DFT results

Q: What does r2SCAN+rVV10 give for a surface F atom (bonded to Hf, and to Zr of the adsorbate; level with the adsorbate-free surface's top heavy atom) beside intact adsorbed ZrCp(NMe2)3 on F-terminated m-HfO<sub>2</sub>(-111) (18.3 F nm⁻²) (surface concentration Γ = 0.76 nm⁻²) (remark: the surface is metastable, as it has a lower form; partly dissociated, with a bond stretched by over 18%; a bond of the surface opens)?
A: The d_F-Hf is 1.97 angstrom and the r(F_surf–Zr_ads) is 2.63 angstrom.